According to r2SCAN+U, Reuss's bound at 300 K, CaMn4O5 in I-4, #82 has a r2SCAN+U Reuss bulk modulus B_R at room temperature of 108.5 GPa.
At the r2SCAN+U, Reuss's bound at 300 K level, Ca2CrNbO6 in P21/c, #14 shows a r2SCAN+U Reuss bulk modulus B_R at room temperature of 175.2 GPa.
At the r2SCAN+U, Reuss's bound at 300 K level, MgMnF4 in Cmmm, #65 shows a r2SCAN+U Reuss bulk modulus B_R at room temperature of 95.3 GPa.